Simulation summary

PBEsol+DMFT run on Mn3Co2PtIr2 (space group Fmm2) (remark: not the ground state) finished: computed band gap Eg = 0.0 eV
v2-sregTM run on Ta2Cr (space group I4/mmm), +1% uniaxial deformation along [110], cell otherwise fixed finished: computed band gap Eg = 0.0 eV
TM run on BeCdO2 (space group I-42d) finished: computed band gap Eg = 1.5 eV
LDA run on ordered SrAuIn0.5Ga2.5 (space group C2) finished: computed band gap Eg = 0.0 eV